First-principles data

We ran HISS on an O vacancy near the interface of SiO2 on 4H-SiC(11-20) (0.0 Å into the amorphous SiO2 from interface 1, total charge 0, reaction: Si-Si + H2 → Si-H + H-Si) (remark: one path at one site in one model; may include a change elsewhere in the stack; the reactants have a lower arrangement; not checked against measurements) and found that its forward barrier is 2.02 eV and its reaction energy (final less initial state) is -0.10 eV.